[BEEF-vdW on rev-vdW-DF2 geometries] clean Al(111), ordered monolayer of the amine C10H6F17N (R-NH2 → RNH2*, R = 1H,1H,2H,2H-perfluorodecyl), grafting density 3.63 molecules/nm², 1 per simulation cell (remark: not checked against measurements; a thicker slab binds a little more weakly): ΔE_rxn per molecule (vs uncoated surface + gas, negative if favourable) = -1.39 eV